gallium mononitride, Mn incorporated on the Ga sublattice adjacent to Zn incorporated on the Ga sublattice, charge 0, spin 3/2, about Cs symmetry, nucleus: Ga with 4 N at 1.93 to 2.00 Å, 3.18 Å from the atom with the most spin by PBEsol on HSE06 geometries (remark: the isotropic part lacks core polarization) -> gallium-69 contact hyperfine constant 18.6 MHz, anisotropic part (A∥ − a_iso)/2 of the ⁶⁹Ga hyperfine interaction 1.00 MHz
reaction NiCp(NO)* → Ni(cyclo[CCHCHCHCH])(NO)* + H* on Al-terminated Ni2Al3(10-11) by rev-vdW-DF2 (remark: this method puts whole depositions too far uphill) -> reaction energy at infinite separation of the adsorbed species -0.08 eV
intact Si-O bond near the HfO₂/Si interface on the (001) face, 0.4 Å into the Si from interface 1, the upper (001) face of Si against HfO2, total charge 0, reaction: among the atoms of Si-O + HF, a step that breaks Si-O, Hf-O, O-Hf, O-H, Hf-F, Hf-O, O-Hf, Hf-O and Hf-F and forms Si-F, O-H, O-Hf, O-Hf, Hf-O, Hf-O and O-Hf by HISS (remark: one path at one site in one model; a more direct path may be much lower; may include a change elsewhere in the stack; not checked against measurements) -> transition-state energy relative to the isolated neutral site and gas-phase HF 2.00 eV
reaction Ti(N(CH3)2)2(NH2)(Cp)* → Ti(HN(CH3)2)(N(CH3)2)Cp(NH)* on N/Ti-terminated TiN(100) by rev-vdW-DF2 (remark: this method puts whole depositions too far uphill) -> reaction energy at infinite separation of the adsorbed species 0.59 eV
tetragonal Nb₄N₃ (space group I4/mmm, tetragonal), Ti solute, Δμi ≤ 0 and vacancy E_f ≥ 0 as the only bounds on the rich limits, no limits from other compounds by RPBE on r2SCAN geometries (remark: the same calculation in r2SCAN missed its lab check) -> Q (V_Nb mechanism, equilibrium, Nb-rich, from the most stable site) 4.61 eV, equilibrium activation energy Q for diffusion via Nb vacancies in the N-rich limit, measured from its lowest-energy site 3.24 eV
elementary step SiH₃Cl* → SiH₃* + Cl* on the F-precovered (5.1 per nm²) Si-terminated PtSi(011) surface, axes b < a < c, 1.58 nm² surface supercell by optB88-vdW//rev-vdW-DF2 (remark: the same calculation in rev-vdW-DF2 missed its lab check on clean surfaces' barriers; the surface itself rearranges; the layer rearranges into a higher form than its reference, and a lower one may exist) -> Ea,rev (from separately adsorbed products) 1.32 eV
surface reaction SiH₄_ads + Br_ads → SiH₃_ads + HBr_ads on Si-terminated Mo₅Si₃(110) by rev-vdW-DF2 (remark: not checked against measurements) -> reaction energy at infinite separation of the adsorbed species 1.30 eV
a-SiO₂ (4.1 OH/nm²), loss peak (mostly the O-H stretch of hydrogen-bonded OH bonded to Si) in the infrared difference spectrum (after less before, reacting groups only, field normal to the surface, 20 cm-1 line width) of the step O-H* + Si(nPr)(OMe)3 → O-Si(OMe)3* + C3H8, 1.5 nm² supercell by r2SCAN+rVV10 (remark: not checked against measurements; one small patch, and a learned potential made the glass; the product may have lower forms) -> per-cell reduction in infrared intensity IIR, from peak height as a single-line equivalent 12 km/mol
freestanding (001)-oriented monoclinic ZrO₂ (P21/c) thin film with a thickness of 6 cation layers, 2×1 surface cell, unpassivated surfaces, 2 Lu_Zr and 1 V_O per 54 Å² supercell, dopants in the first (outermost) cation layer by PBEsol on r2SCAN+rVV10 geometries (remark: the same calculation in r2SCAN+rVV10 missed its lab check; the doped film is only metastable with the dopants in the middle) -> segregation energy of Lu from the film's middle, negative if favorable -0.369 eV per Lu
InGaZnO4 (space group P2/m), Hf on In's site next to a vacancy of Ga, with its cations ordered, on the In site with 6 O neighbours at a mean 2.19 Å, net spin 3 μB at charge +3 and 2 μB at charge +2 by r²SCAN (remark: the same atoms are lower as another defect; the spin is unsure; one charge would lose its carrier to a band; from an extrapolated curve; such values missed their lab check) -> reorganisation energy λ for q = +2, starting at the q = +3 equilibrium geometry 0.53 eV
bare Cu(111), Ga atom (in BrGa; bonded to Br, and to 3 Cu of the surface) of reacted GaBr3 (split into BrGa (on Cu) and 2 × Br (on Cu)), coverage 1.14 per nm² by PBEsol ΔSCF on r2SCAN+rVV10 geometries (remark: not checked against measurements; other products may be lower) -> EB(Ga 2p3/2) + Φ(adsorbate-free surface) − EB(Ga 2p3/2 of Ga bonded to 3 Br in gas-phase GaBr₃) -3.75 eV
otherwise H-covered Si(001)-2×1, with its top layer of Ge, band of the twist of SiH2 bonded to two Ge (one mode per cell) at the reacting site before the step SiH2* → Si* + H2(g) (bridging the two atoms of one dimer (Ge and Ge)), 2.4 nm² cell by PBEsol (remark: not checked against measurements) -> out-of-plane IR intensity per cell 0.0 km/mol
rutile tin(IV) oxide (space group P4₂/mnm, tetragonal), Tc incorporated on the Sn sublattice, charge +2, spin 1/2, about D2h symmetry, nucleus: Tc with 6 O at 1.89 to 1.93 Å, part of the defect and with the most spin by HSE06 (remark: not checked against measurements) -> CQ(⁹⁹Tc) -27.7 MHz, EFG asymmetry parameter η 0.89
orthorhombic (Pca2_1) HfO₂(001) ferroelectric capacitor with N-terminated WN(0001) electrodes at zero bias, single-domain film of 8 cation layers, sharp interfaces, WN (NiAs structure) strained to the film lattice, P relative to cubic fluorite by r2SCAN+rVV10 (remark: the same calculation in HSE06 missed its lab check; the electrode is strained by up to 6.7%; an electrode reconstructed) -> electron Schottky barrier height with polarization pointing away from the interface 1.74 eV, hole barrier Φh at the interface with positive bound polarization charge 0.18 eV
oxygen vacancy (V_O) in amorphous gallium tin oxide with Ga:Sn = 1:1, EF − E_CBM = 0, Δμ = 0 with respect to ½O₂ by HISS (remark: a learned potential made the glass; not checked against measurements) -> standard deviation of the defect formation energy across sites (q = +2) 0.95 eV
amorphous In-Zn oxide (In:Zn = 5:1), O atom (bonded to 2 In and 1 Zn; to 3 In and 1 Zn without the defect; 3.96 Å from the defect) at an O vacancy (charge +2; the missing O was bonded to 2 In and 1 Zn; nearest metals Zn at 2.3 Å, In at 2.5 Å, In at 2.9 Å, Zn at 3.2 Å and In at 3.2 Å) by r²SCAN (remark: such values missed their lab check; a learned potential made the glass) -> C_Q (e²qQ/h) of ¹⁷O -3.83 MHz, EFG asymmetry parameter η 0.66
•N≡Si2Ga dangling bond with an added F, near the interface of Si₃N₄ on polar-face GaN, interface 1, GaN (0001) (Ga face)/amorphous Si₃N₄, d = 1.3 Å into the Si₃N₄ by HSE06 (remark: one site in one model; the passivant also bonds to other atoms) -> net spin magnetic moment in charge state 0 0.00 Bohr magnetons, F–N bond length, the shortest bond of the F atom, in charge state 0 1.426 Å, partial charge of the fluorine atom from intrinsic atomic orbitals, charge state 0 -0.15 e
polar orthorhombic HfO₂ (space group 29) with cation-site Y at 12.5% and compensating O vacancies on 3.12% of the O sublattice, (111)-oriented film at -2% epitaxial strain, biaxial, one Hf₂₈Y₄O₆₂ special quasirandom structure, uniform switching through the Pbcm phase, oxygen ions passing through the cation planes by r2SCAN+rVV10 -> average anion displacement during polarization switching, measured against the cations 0.797 Å, anion effective charge Z_eff averaged over its displacement -2.00 e
amorphous In-Ga-Zn oxide (In:Ga:Zn = 4:2:3), O atom (of those within 4 Å) whose 1s level changes most at an O vacancy (charge +2) by LAK ΔSCF on r2SCAN geometries (remark: not checked against measurements; a learned potential made the glass; some sites aren't minima in HSE06; some sites include a lasting rearrangement of the glass) -> O 1s ΔBE spread (1σ over 24 sites) 0.57 eV
chlorinated monoclinic HfO2(-111), with 2.3 terminal Cl and 6.9 bridging Cl per nm², one impact of a neutral 15 eV Ar atom, incident along the normal, aimed at a point 0.1 Å from the highest Hf atom, on a line that passes 0.10 Å from Hf at the top and 1.27 Å from O 1.5 Å below the top, slab at 0 K, depths below the host's highest atom, negative above it by r2SCAN molecular dynamics (remark: one trajectory, not a mean) -> depth of the projectile at t = 54.8 fs -1.93 Å, depth of the projectile at t = 68.4 fs -2.50 Å, depth of the projectile at t = 81.9 fs -3.13 Å, depth of the projectile at t = 95.1 fs -3.75 Å, depth of the projectile at t = 108.2 fs -4.38 Å, depth of the projectile at t = 121.3 fs -5.01 Å
the reaction Ir(chd)* → Ir(cyclo[CH2CHCHCHCHCH])* + H* on Ir(100), chd: 1,3-cyclohexadiene by optB88-vdW//rev-vdW-DF2 (remark: the same calculation in rev-vdW-DF2 missed its lab check) -> forward barrier Ea,fwd, referenced to the adsorbed reactant 0.57 eV
magnesium monoxide, N incorporated on the O sublattice adjacent to an interstitial H atom, charge +1, Cs but nearly C3v symmetry, local vibrational mode: the 3rd highest of 3, a bend or wag of H across its bond to N by r²SCAN -> H→D isotope shift of the defect's harmonic vibrational frequency -253.6 1/cm, ratio of harmonic wavenumbers before and after replacing the H atom in the defect with deuterium 1.350
4H-SiC (space group P63mc), vanadium (V, which isn't a vacancy) on Si's site next to interstitial C, 4H polytype, charge 0, spin 1/2, on the quasi-cubic site of Si, about Cs symmetry, nucleus: C with 3 Si at 1.85 to 1.86 Å and 1 V at 1.97 Å, 1.97 Å from the atom with the most spin, mean of 2 alike by DD-PBE0 on HSE06 geometries -> isotropic HFCC for ¹³C -10.4 MHz, axial component b of the carbon-13 hyperfine tensor (A∥ = a + 2b) 1.99 MHz, spin density integrated over the atom's Voronoi cell 0.003 electrons
the product complex of the gas-phase abstraction WOF4 + SiCl3 → WOF3 + SiCl3F, doublet by PBE0-D3(BJ)//ωB97X-D3(BJ) (remark: not checked against measurements; strong spin-orbit coupling is left out) -> enthalpy relative to the separated reactants at 298 K -119.5 kJ mol⁻¹